Calculated properties

Li2SrO2 in P-3m1 / MACE-MPA-0 (machine-learned potential) / Voigt–Reuss–Hill shear modulus 44.87 GPa / VRH Young's modulus 111.8 GPa / elastic stiffness constant C11 118.1 GPa / elastic stiffness constant C12 36.70 GPa / elastic stiffness constant C13 47.94 GPa / elastic stiffness constant C33 170.1 GPa